Compound & Symmetry & Functional & Volume [Å³/atom] \\
\hline
rhombohedral VSnS4 & R3m & r2SCAN+rVV10 & 20 \\